Simulation summary

We ran r²SCAN on HSE06 geometries on Hg on Si's site in alpha-quartz SiO2 (space group P3221) (charge -1, spin 1/2, about C2 symmetry) and found that its spin population summed over all Hg atoms is 0.23 electrons, its spin population summed over all O atoms is 0.77 electrons and its spin population summed over all Si atoms is 0.01 electrons.